Simulation summary

Calculations on a (0001)-oriented PdPtTe3 surface (No. 166) (sites: 1) with RPA, on RPBE's structures yield a RPA adsorption energy of OH of 1.38 eV, a RPA adsorption energy of OOH of 4.61 eV and a RPA adsorption energy of OH relative to that of OOH of -3.23 eV. With RPA, on RPBE's structures, we obtain for the (0001) surface of Sr2Rh3Zn (R-3m) a RPA adsorption energy of OH of -1.31 eV, an O adsorption energy (RPA) of -0.98 eV and a RPA relative adsorption energy E_ad(O) − E_ad(OH) of 0.34 eV. Calculations on the (111) surface of Hf2Sb3Te (Cm) with RPA, on RPBE's structures yield a RPA adsorption energy of OH of -1.63 eV. With RPA, on RPBE's structures, we obtain for a (311)-oriented Re2Rh surface (No. 63) (sites: 2) a RPA adsorption energy of OH of -0.98 eV. Calculations on a (0001)-oriented Pd3Tl2Se2 surface (No. 166) with RPA, on RPBE's structures (remark: relaxed again to a volume 11% larger than its try's) yield a RPA adsorption energy of OH of 0.84 eV, an O adsorption energy (RPA) of 2.03 eV and a RPA relative adsorption energy E_ad(O) − E_ad(OH) of 1.19 eV. Calculations on a (0001)-oriented RhCu2 surface (No. 164) (sites: 2) with RPA, on RPBE's structures yield a RPA adsorption energy of OH of -0.34 eV. Calculations on the (0001) surface of PrRhIn (P-62m) with RPA, on RPBE's structures yield a RPA adsorption energy of OH of -1.81 eV, an O adsorption energy (RPA) of -2.01 eV and a RPA relative adsorption energy E_ad(O) − E_ad(OH) of -0.19 eV. With RPA, on RPBE's structures, we obtain for a (110)-oriented B2 nickel monoaluminide surface a RPA adsorption energy of OH of -0.58 eV. Calculations on the (110) surface of CuSbTe (C2/m) with RPA, on RPBE's structures yield a RPA adsorption energy of OH of 0.14 eV. With RPA, on RPBE's structures, we obtain for a (001)-oriented HfRh4In3 surface (No. 139) a RPA adsorption energy of OH of 0.31 eV, an O adsorption energy (RPA) of 1.21 eV and a RPA relative adsorption energy E_ad(O) − E_ad(OH) of 0.90 eV. With RPA, on RPBE's structures, we obtain for the (110) surface of ZnSnSb2 (I-42d) a RPA adsorption energy of OH of 0.08 eV. With RPA, on RPBE's structures, we obtain for a (110)-oriented zircon-type yttrium orthovanadate surface (sites: 1) a RPA adsorption energy of OH of 1.87 eV. With RPA, on RPBE's structures, we obtain for a (100)-oriented B1 thulium antimonide surface a RPA adsorption energy of OH of -0.39 eV. With RPA, on RPBE's structures, we obtain for the (001) surface of Pt4Zn3Al (I4/mmm) a RPA adsorption energy of OH of -0.69 eV, an O adsorption energy (RPA) of 0.81 eV and a RPA relative adsorption energy E_ad(O) − E_ad(OH) of 1.50 eV. With RPA, on RPBE's structures, we obtain for a (010)-oriented NiRh2Te2 surface (No. 72) a RPA adsorption energy of OH of 0.86 eV, an O adsorption energy (RPA) of 2.11 eV and a RPA relative adsorption energy E_ad(O) − E_ad(OH) of 1.25 eV. With RPA, on RPBE's structures, we obtain for the (110) surface of Pd5S2 (C2/c) a RPA adsorption energy of OH of 0.48 eV.